Task: estimate the MACE-MPA-0 (machine-learned potential) result for rhombohedral Ru₂Sb₃ (R-3c) (remark: without LO-TO splitting).
Answer: highest phonon wavenumber at q = 0 (without LO–TO splitting) 196 1/cm